Computed values

## 3C-SiC [F4̄3m], Zn_Si, 3C polytype, charge -1, spin 1/2, about C3v symmetry, nucleus: Si with 4 C at 1.88 to 1.89 Å, 3.43 Å from the atom with the most spin, mean of 3 alike
HSE06 hybrid DFT results
remark: the isotropic part lacks core polarization
²⁹Si principal hyperfine coupling constant (smallest in magnitude): 2.68 MHz
²⁹Si principal hyperfine coupling constant (intermediate in magnitude): 3.49 MHz
²⁹Si principal hyperfine coupling constant of largest magnitude: 3.69 MHz